Calculated properties

crystal, symmetry, system, functional, remark, result
"substitutional hydrogen on an oxygen site, H_O, in amorphous indium gallium zinc oxide (In:Ga:Zn = 2:1:3)", -, "charge -1, with H bonded to Zn at 1.61 Å, Zn at 1.86 Å, and 2.46 Å from the nearest O", r²SCAN, a learned potential made the glass; this method's wavenumbers just missed their lab check, highest harmonic wavenumber of H 1626 cm-1; Bader charge of H -0.42 e
alpha-quartz SiO2, -, "O_i–C_Si pair, charge -1, spin 1/2, about C1 symmetry, nucleus: O with 1 C at 1.32 Å and 1 Si at 1.84 Å, part of the defect, 2.17 Å from the atom with the most spin", r2SCAN on HSE06 geometries, this charge is never the stable one; in a test radical the isotropic part was over 25% off the all-electron value, isotropic ¹⁷O hyperfine coupling a -37.8 MHz; axial ¹⁷O hyperfine coupling b (A∥ = a + 2b) -31.6 MHz
"Si-O bond breaking by HF + H3O⁺ (aqueous, SiO_xN_y cluster model Si(NHSiH3)(OSiH3)(OH)-OSiH3)", -, "3 further explicit waters, etchant at 1 mol/L, its parts already together, associative path", PBE0-D3(BJ)/SMD//B3LYP-D4, this method missed its lab check; the change with temperature is unreliable, "log10 of the Eyring rate per bond in s⁻¹ (80 °C, 1 mol/L of preassociated etchant) 5.3"
amorphous 2:3:1 indium-gallium-zinc oxide, -, "O atom (bonded to 2 Ga and 1 Zn; 3.32 Å from the defect) at an O vacancy (charge 0; the missing O was bonded to 1 In and 2 Ga; nearest metals In at 1.4 Å, Ga at 2.0 Å, Ga at 2.5 Å, Zn at 3.5 Å and Ga at 3.5 Å)", HSE06 on r2SCAN geometries, such values missed their lab check; a learned potential made the glass, quadrupole coupling C_Q of ¹⁷O 5.75 MHz
amorphous In-Zn-O with In:Zn = 1:3, -, "O atom (bonded to 1 In and 3 Zn; to 1 In and 4 Zn without the defect; 2.94 Å from the defect) at interstitial H (charge +1; as a hydroxyl; nearest metals Zn at 2.5 Å, In at 2.6 Å, Zn at 2.6 Å, Zn at 2.6 Å and Zn at 2.6 Å)", r²SCAN, such values missed their lab check; a learned potential made the glass, quadrupole coupling C_Q of ¹⁷O 3.78 MHz; field-gradient asymmetry η 0.40
the gas-phase ion-pair formation e⁻ + CClBrI → CClBr⁺ + I⁻ + e⁻, -, -, PBE0-D3(BJ)//ωB97X-D3(BJ), not checked against measurements, thermochemical threshold energy at 0 K 7.73 eV
amorphous Ga-Zn oxide (Ga:Zn = 2:1), -, "O atom (bonded to 2 Ga and 2 Zn at 1.86 to 2.06 Å), defect-free, quenched sample 2", r2SCAN with semicore states, "such values missed their lab check; a learned potential made the glass; the sign means little, as η is near 1", quadrupole coupling C_Q of ¹⁷O -2.53 MHz
monoclinic ZrO2, P21/c, "interstitial H next to interstitial H, charge +1, spin 1/2, about C1 symmetry, nucleus: H with 1 O at 0.98 Å and 1 Zr at 2.39 Å, part of the defect, 3.12 Å from the atom with the most spin", PBEsol on HSE06 geometries, this charge is never the stable one, isotropic ¹H hyperfine coupling a 0.82 MHz; axial ¹H hyperfine coupling b (A∥ = a + 2b) 1.03 MHz; net spin on the atom (in its Voronoi cell) 0.005 electrons
first transition state in the aqueous cleavage of the Si-O bond of Si(OSiH3)3-OH (a cluster model of SiO2) by HF with acetic acid, -, "3 further explicit waters, etchant at 1 mol/L, its parts already together, associative path; at this point: Si-F forms and H transfer", ωB97M-V/SMD//B3LYP-D4, -, Si-O Wiberg bond order (bond to the leaving group) 0.71; intrinsic atomic orbital charge on the central Si 1.90 e; intrinsic atomic orbital charge on the leaving O -0.86 e; Si-F Wiberg bond order (forming bond) 0.19
gas-phase reaction LuBr3 → LuBr2 + Br, -, -, a collision-limit estimate on PBE0-D3(BJ), not checked against measurements, log10 of an upper bound on the high-pressure rate constant in s⁻¹ (200 °C) -31.0; log10 of an upper bound on the high-pressure rate constant in s⁻¹ (300 °C) -22.6; log10 of an upper bound on the high-pressure rate constant in s⁻¹ (400 °C) -16.7
isolated Ni_ad on pseudomorphic Ni_2ML/Cu(111), -, -, GGA-PBEsol, not checked against measurements; the added element's arrangement is assumed, hopping diffusion barrier in the easiest direction 0.081 eV
single gas-phase pair of neutral C and Fe atoms, -, "lowest electronic state found, head-on collision, by centre-of-mass energy", scalar-relativistic Hartree-Fock, not checked against measurements, distance of closest approach (at 3 eV) 1.390 Å; distance of closest approach (at 10 eV) 1.130 Å; distance of closest approach (at 30 eV) 0.907 Å; distance of closest approach (at 100 eV) 0.701 Å; distance of closest approach (at 300 eV) 0.522 Å; distance of closest approach (at 1000 eV) 0.3354 Å
non-crystalline InGaZnO4 formed by cooling at 3 kelvin per picosecond, -, "O atom (bonded to 1 In, 1 Ga and 2 Zn; 3.69 Å from the defect) at interstitial H (charge -1; as H on metal; nearest metals Zn at 1.8 Å, In at 2.0 Å, Zn at 2.1 Å, Ga at 3.1 Å and Ga at 3.4 Å)", LAK on r2SCAN geometries, such values missed their lab check; a learned potential made the glass; usually not the lowest form at this charge; includes a lasting rearrangement of the glass, quadrupole coupling C_Q of ¹⁷O -2.21 MHz
the gas-phase reaction BH2F → BHF + H, -, -, rev-vdW-DF2//PBE0-D3(BJ), not checked against measurements, reaction enthalpy at 298 K 428.5 kJ/mol
amorphous Al2SiO5, -, "reaction Si-O + HF → Si-F + H-O of one molecule with one Si-O bond, at one 1.7 Å bond picked as typical, with the attacked Si bonded to 4 O, and the leaving O to 2 Si and 1 Al at angles of 92° and 139° to the bond", rev-vdW-DF2 on r2SCAN+rVV10 geometries, "barely checked against measurements; a learned potential made the glass; other bonds change too; probably about 0.2 eV too low, to judge by coupled cluster on molecules; the search is unsure in glasses with a metal; includes the molecule's move from another atom, where it may react more easily", activation barrier (from the molecule's lowest state beside the bond) 1.33 eV
dissociation of gas-phase BH(NH3) on electron capture into neutral H and a loose fragment complex of overall formula B(NH3)⁻, -, -, r2SCAN-D4//ωB97X-D3(BJ), not checked against measurements; a ground state's spin is unsure, thermochemical threshold energy at 0 K 0.13 eV